Computed values

| Compound | Space group | System | Functional | Remark | Result |
|---|---|---|---|---|---|
| one Ta atom adsorbed on a monolayer of h-BN | - | - | HSE06+D3(BJ)//r2SCAN+rVV10 | the same calculation in r2SCAN+rVV10 missed its lab check on metal adatoms; functionals disagree on its spin | adsorption energy from the free atom (negative if bound) -0.637 eV |
| Re at the Ru(0001)/TiN(111) coincidence interface with Ti-terminated TiN | - | interfacial solute density of one atom per 1.01 nm², 16:13 surface cells in coincidence at 13.9°, TiN side strained by 0.3% and 0.3% | GGA-PBEsol | not checked against measurements; an idealized interface, with no sites tried inside the TiN | segregation energy from a substitutional site in bulk Ru (negative if bound) (most stable site) -0.06 eV |
| Si_Mo–V_S complex in free-standing monolayer 2H-MoS₂ | - | - | dielectric-dependent range-separated hybrid r2SCAN | such values missed their lab check | transition level above valence band (-1/-2) 2.77 eV; transition level below conduction band (-1/-2) -0.01 eV; transition level relative to the vacuum level (-1/-2) -3.89 eV |
| non-crystalline In₂O₃ | - | O atom (bonded to 3 In at 2.09 to 2.18 Å), undefected host, quenched structure no. 5 | LAK on r2SCAN geometries | such values missed their lab check; a learned potential made the glass | quadrupole coupling C_Q of ¹⁷O 3.49 MHz |
| amorphous In-Ga-Zn-O (In:Ga:Zn = 1:2:1) | - | Ga atom (bonded to 4 O; to 5 O without the defect; 2.38 Å from the defect) at an O vacancy (charge 0; the missing O was bonded to 2 Ga and 2 Zn; nearest metals Ga at 1.3 Å, Zn at 1.8 Å, Zn at 2.0 Å, Ga at 2.4 Å and Ga at 3.2 Å) | HSE06 on r2SCAN geometries | such values missed their lab check; a learned potential made the glass; includes a lasting rearrangement of the glass | quadrupole coupling C_Q of ⁷¹Ga 27.8 MHz |
| amorphous ternary oxide containing indium and zinc in a mole ratio of 1 to 5 | - | Zn atom (with a share of the trapped electrons; neighbours O at 1.90, 2.10 and 2.14 Å; nearest metal Zn at 2.44 Å; 2.01 Å from the defect) at an O vacancy (charge 0; the missing O was bonded to 1 In and 3 Zn; nearest metals Zn at 1.5 Å, Zn at 2.0 Å, Zn at 2.4 Å, In at 2.5 Å and Zn at 3.1 Å) | HSE06 on r2SCAN geometries | such values missed their lab check; a learned potential made the glass | quadrupole coupling C_Q of ⁶⁷Zn -22.6 MHz; field-gradient asymmetry η 0.51 |
| the reaction Ru(cymene)(tmm)* → Ru(cyclo[C(CH(CH3)2)CHCHC(CH2)CHCH])(tmm)* + H* on Ru(0001) precovered with 10.1 H per nm² | - | 1.59 nm² cell, cymene: p-cymene, tmm: trimethylenemethane | rev-vdW-DF2 | this method missed its lab check on clean surfaces' barriers; the search may have missed a lower arrangement of the layer | activation barrier from the adsorbed reactant 0.30 eV |
| m-HfO₂(-111) surface with mixed hydroxylation, 2.3 bridging and 2.3 terminal OH per nm² | - | reaction O-AlMeCl* + H2O → O-AlCl(OH)* + CH4 (co-reactant's ligand exchange; following O-H* + AlMe2Cl → O-AlMeCl* + CH4; the grafted Al is bonded to one O and one OH of the surface), slab model with a 1.31 nm² lateral cell | HSE06-D3(BJ)//r2SCAN+rVV10 | r2SCAN+rVV10 missed its lab check on barriers; a higher saddle may lie on the way; a lower path may exist; the barrier may be largely the molecule's release from another site | activation barrier (from the adsorbed state) 1.82 eV; transition-state energy (relative to the separated reactants) 0.46 eV; reverse barrier (from the adsorbed products) 2.10 eV |
| transition state for hydrolysis of the Sc-N bond of the ScCl₂(H₂O)-NHSc(OH)₂(H₂O) cluster model of ScN in water | - | 3 further explicit waters, in pure water, hydrolysis; at this point: Sc-N breaks and H transfer | ωB97M-V/SMD//B3LYP-D4 | - | Sc-N Wiberg bond order (bond to the leaving group) 0.18; intrinsic atomic orbital charge on the central Sc 1.17 e; intrinsic atomic orbital charge on the leaving N -0.95 e |
| diffusion of As along the fcc Rh Σ5 (310)[001] symmetric tilt GB | - | - | RPBE | the same calculation in r2SCAN missed its lab check | migration barrier of the pair of substitutional As and a vacancy on Rh sites (along [001]) 1.07 eV; migration barrier of the pair of substitutional As and a vacancy on Rh sites (along [1-30]) 1.01 eV |
| amorphous Ga-Zn oxide (Ga:Zn = 5:1) | - | O atom (bonded to 3 Ga; 3.68 Å from the defect) at interstitial H (charge +1; as a hydroxyl; nearest metals Ga at 2.4 Å, Zn at 2.5 Å, Ga at 3.0 Å, Ga at 3.1 Å and Ga at 3.2 Å) | LAK on r2SCAN geometries | such values missed their lab check; a learned potential made the glass | quadrupole coupling C_Q of ¹⁷O 3.52 MHz |
| Ti₂N | P4₂/mnm, #136 | Pd_{N} center | optB86b-vdW on r2SCAN geometries | not checked against measurements | solution energy (against bulk Pd and N2) 7.22 eV |
| GaP | F-43m | Zn on Ga's site at the P core of the 30° Shockley partial, Burgers vector 1/6⟨112⟩, line along ⟨110⟩, glide plane (111), core structure: glide set, with its core atoms paired along the line, one defect per 15.4 Å of line | HSE06 on r2SCAN geometries | not checked against measurements | most stable charge state (at the core, Fermi level at mid-gap) -1 e; most stable charge state (in the bulk, Fermi level at mid-gap) -1 e |
| α-cristobalite SiO2(101) with 4.9 F per nm², then modified (O replaced by 2 F: 0.6 per nm²) | - | recoil ejection of Si from the surface, kick along the outward normal to the Si atom and not to its ligands, which has 2 Si-O and 2 Si-F bonds to the surface or its ligands and lies 1.00 Å below the highest atom, 1.63 nm² cell at 0 K | HSE06 on r2SCAN geometries | not checked against measurements | frozen-atom removal energy (to take neutral Si far away with every atom frozen) 22.75 eV |
| AlN(0001) with 3/4 ML of F (1 ML = one per top-layer Al atom) | - | surface Al atom (bonded to 3 N; 2.1 Å below the adsorbate-free surface's top heavy atom) beside reacted InMe3 (split into C2H6In (on Al and F) and CH3 (on Al)), surface coverage 1.00 nm⁻² | HSE06 ΔSCF on r2SCAN+rVV10 geometries | its lab check passed, but had no case like this; the slab has an unscreened polarization field; the slab's own field lowers the top's lines by roughly 0.55 eV against the substrate's; its calibration, in a metal, may not carry over; other products may be lower | core-level Al 2p3/2 binding energy (from the vacuum level of the adsorbate-free surface, calibrated to one measured line) 80.74 eV |
| short-circuited Mo(110)/ZrO₂(001)/Mo(110) capacitor with a polar Pca2_1 film | - | 8 cation planes thick, bcc Mo strained to fit the film, abrupt single-domain model, polarization counted from cubic fluorite, with 1/2 O removed for each outermost cation at its top interface, polarized away from the top interface | LDA on r2SCAN+rVV10 geometries | not checked against measurements; includes any change in the interface's reconstruction | energy change from the stoichiometric interface (relative to O2 at 0 K, uncorrected) 4.73 eV per O removed |
| 4H-SiC | P63mc | Al on Si's site next to F on C's site, 4H polytype, charge +1, spin 1/2, on the hexagonal site of Si and the quasi-cubic site of C, about Cs symmetry, nucleus: Si with 4 C at 1.88 to 1.92 Å, 2.91 Å from the atom with the most spin, mean of 2 alike | DD-PBE0 on HSE06 geometries | this charge is never the stable one; the isotropic part lacks core polarization | isotropic ²⁹Si hyperfine coupling a -19.1 MHz; axial ²⁹Si hyperfine coupling b (A∥ = a + 2b) -0.86 MHz |
| low-density a-InGaZnO₄ model with ρ = 5.53 g·cm⁻³ | - | O atom (of those within 4 Å) whose 1s level changes most at an O vacancy (charge 0) | r2SCAN with half a core hole | such values missed their lab check; a learned potential made the glass; some sites may ionize in a larger cell; some sites include a lasting rearrangement of the glass | centroid of the O K-edge absorption (over 528 to 548 eV, with 1 eV broadening, calibrated to ZnO's measured peak, mean over the 5 sites where it's bonded to 2 Ga and 1 Zn) 539.15 eV; centroid of the O K-edge absorption (over 528 to 548 eV, with 1 eV broadening, calibrated to ZnO's measured peak, mean over the 5 sites where it's bonded to 2 In and 1 Ga) 538.52 eV; centroid of the O K-edge absorption (over 528 to 548 eV, with 1 eV broadening, calibrated to ZnO's measured peak, mean over the 4 sites where it's bonded to 1 In and 2 Ga) 539.05 eV; centroid of the O K-edge absorption (over 528 to 548 eV, with 1 eV broadening, calibrated to ZnO's measured peak, mean over the 7 sites where it's bonded to 1 In, 1 Ga and 1 Zn) 538.81 eV; shift of the onset of the O K-edge absorption (relative to the same atom without the defect, mean over 32 sites) -0.38 eV; shift of the onset of the O K-edge absorption (relative to the same atom without the defect, lowest of 32 sites) -1.44 eV |
| amorphous In-Ga-Zn-O (In:Ga:Zn = 1:4:1) | - | O atom (bonded to 3 Ga and 1 Zn; 3.13 Å from the defect) at an O vacancy (charge 0; the missing O was bonded to 1 In, 2 Ga and 1 Zn; nearest metals Ga at 1.5 Å, Zn at 1.7 Å, Ga at 2.3 Å, In at 2.3 Å and Ga at 3.5 Å) | LAK on r2SCAN geometries | such values missed their lab check; a learned potential made the glass; the sign means little, as η is near 1 | quadrupole coupling C_Q of ¹⁷O 2.98 MHz |
| GaAs | - | Na_{Ga} center, net magnetization 0 μB (q = 0), 1 μB (q = -1) | r2SCAN meta-GGA | the spin is unsure; may be a broken-symmetry spin state; depends on the cell's size | mass-weighted displacement ΔQ between the charge states (0/-1) 3.61 amu^½ Å; largest displacement of an atom between the charge states (0/-1) 0.29 Å |
| amorphous In-Ga-Zn-O (In:Ga:Zn = 3:2:1) | - | pristine structure | r2SCAN with semicore states | such values missed their lab check; a learned potential made the glass | mean size of the quadrupole coupling C_Q of ⁶⁷Zn (highest of 8 quenched samples) 22.5 MHz; scatter (1σ) of the mean size of the quadrupole coupling C_Q of ⁶⁷Zn (over 8 quenched samples) 0.6 MHz; mean size of the quadrupole coupling C_Q of ⁷¹Ga (mean over 8 quenched samples) 17.6 MHz; mean size of the quadrupole coupling C_Q of ⁷¹Ga (lowest of 8 quenched samples) 15.7 MHz; mean size of the quadrupole coupling C_Q of ⁷¹Ga (highest of 8 quenched samples) 19.4 MHz; scatter (1σ) of the mean size of the quadrupole coupling C_Q of ⁷¹Ga (over 8 quenched samples) 1.2 MHz |
| amorphous In-Ga-Zn-O (In:Ga:Zn = 1:3:2) | - | In atom (with a share of the trapped electrons; neighbours O at 2.08, 2.16, 2.24 and 2.33 Å; nearest metal In at 2.91 Å; 1.9 Å from the defect) at an O vacancy with one H 2.5 Å away (charge -1; as H on metal; the missing O was bonded to 2 In, 1 Ga and 1 Zn; the metals nearest to the vacant site are In at 1.8 Å, In at 1.9 Å, Ga at 2.3 Å, Zn at 2.5 Å and Zn at 3.7 Å) | r2SCAN meta-GGA | not checked against measurements; a learned potential made the glass; metals trap two of the electrons, and in HSE06 such forms are almost never as stable as charge +1; without the cell's charged background, about 0.2 eV higher per unit of positive charge; with the core hole its sign may differ | initial-state In 1s binding-energy shift (relative to its element's mean in the defect-free film) 0.16 eV; initial-state In 1s binding-energy shift (relative to the same atom without the defect) 0.27 eV |
| protonolysis intermediate (RhClF₅ + HCl → RhCl₂F₄ + HF, gas phase) | - | quartet, whose only reacting bonds are the old Rh-F and the new H-F, off the path | ωB97X-D3(BJ) | - | Rh-F distance (bond that the reaction breaks) 2.19 Å; Rh-F Mayer bond order (bond that the reaction breaks) 0.29; H-Cl distance (bond that the reaction breaks) 1.95 Å; H-Cl Mayer bond order (bond that the reaction breaks) 0.20; Rh-Cl distance (bond that the reaction forms) 3.68 Å; Rh-Cl Mayer bond order (bond that the reaction forms) 0.00 |
| breaking of the Ge-O bond in a cluster model of SiGe oxide, Ge(OH)₃-OSiH₃, on reaction with HF in the aqueous phase | - | microsolvated by 2 extra waters, 1 mol/L etchant, associative route | PBE0-D3(BJ)/SMD//B3LYP-D4 | this method missed its lab check; in ωB97M-V/SMD it lies below a neighboring minimum, so is no barrier from that side | Gibbs energy of the second transition state relative to the separated reactants (H transfer, 25 °C) 23.7 kJ/mol |
| bixbyite Y2O3 | - | Mn substitutional on Y, charge -1, spin 5/2, on the Y site with 6 O at a mean 2.28 Å, about S6 symmetry, nucleus: Mn with 6 O at 2.30 Å, part of the defect and with the most spin | DD-PBE0 on HSE06 geometries | not checked against measurements | quadrupole coupling eQVzz/h of ⁵⁵Mn 29.4 MHz |
| solution-phase equilibrium [Ce(C₂H₆O₇P₂)(H₂O)₆]⁺ ⇄ [Ce(C₂H₅O₇P₂)(H₂O)₆] + H⁺ (solvent: water) | - | ligand, in any protonation state: 1-hydroxyethane-1,1-diphosphonate | PBE0-D3(BJ)/SMD//B3LYP-D4 with 12 explicit outer waters | the same calculation in ωB97M-V/SMD missed its lab check; the method's mean absolute error on like measurements is 2.2 log units | pKa at 25 °C 3.4 |
| Co | Fm-3m, #225 | P hopping between interstitial positions, FM | RPBE + harmonic transition-state theory | not checked against measurements; most of the impurity would be trapped at vacancies, so a measured diffusivity would be lower | log10 of the diffusivity in m²/s (100 °C) -19.5; log10 of the diffusivity in m²/s (400 °C) -13.6; log10 of the diffusivity in m²/s (800 °C) -10.9; activation energy of diffusion (Arrhenius slope at 400 °C) 0.97 eV; log10 of the diffusion prefactor D0 in m²/s (400 °C) -6.4 |
| gaseous Co(allyl)(CO) | - | name: (allyl)(carbonyl)cobalt | binary-encounter-Bethe (BEB) theory on Hartree-Fock orbitals with an ωB97M-V threshold | not checked against measurements; its ionization threshold is unsure | electron-impact ionization rate coefficient (Maxwellian electrons, kT = 2 eV) 8.7e-16 m³/s; electron-impact ionization rate coefficient (Maxwellian electrons, kT = 3 eV) 4.3e-15 m³/s; electron-impact ionization rate coefficient (Maxwellian electrons, kT = 5 eV) 2e-14 m³/s |
| pristine TiN(100) | - | C atom (in CH3Cl2Si; bonded to 3 H and Si) of reacted SiMeCl3 (split into CH3Cl2Si (on Ti) and Cl (on Ti)), surface coverage 0.86 nm⁻² | r2SCAN+rVV10 | other products may be lower | bond length C-H 1.09 Å; bond length C-Si 1.87 Å; height above the adsorbate-free surface's top heavy atom 4.2 Å |
| amorphous ternary oxide containing indium and gallium in a mole ratio of 2 to 1 | - | In atom (bonded to 5 O; 3.94 Å from the defect) at an O vacancy holding one H (charge +1; as H on metal; the missing O was bonded to 2 In and 1 Ga; nearest metals In at 1.9 Å, Ga at 2.0 Å, In at 2.5 Å, In at 3.4 Å and In at 3.4 Å) | r2SCAN meta-GGA | such values missed their lab check, which had only other elements; a learned potential made the glass | quadrupole coupling C_Q of ¹¹⁵In 121 MHz; field-gradient asymmetry η 0.60 |
| gaseous Ir(PMe3) | - | name: (trimethylphosphine)iridium | G0W0@ωB97X-D3(BJ)//ωB97X-D3(BJ) | not checked against measurements | binding energy of occupied level 7 (counted from the highest, with levels of like energy grouped) 12.1 eV; binding energy of occupied level 8 (counted from the highest, with levels of like energy grouped) 13.8 eV; binding energy of occupied level 9 (counted from the highest, with levels of like energy grouped) 14.3 eV; binding energy of occupied level 10 (counted from the highest, with levels of like energy grouped) 15.0 eV; binding energy of occupied level 11 (counted from the highest, with levels of like energy grouped) 15.5 eV; binding energy of occupied level 12 (counted from the highest, with levels of like energy grouped) 18.1 eV |
| surface reaction HfI* ⟶ Hf* + I* on the Hf/N-terminated HfN(100) slab | - | - | harmonic transition-state theory on RPBE//rev-vdW-DF2 | - | log10 of the forward rate constant in s⁻¹ (200 °C) 7.2; log10 of the forward rate constant in s⁻¹ (300 °C) 8.1; log10 of the forward rate constant in s⁻¹ (400 °C) 8.7; log10 of the backward rate constant in s⁻¹ (300 °C, per site at unit coverages) 11.7 |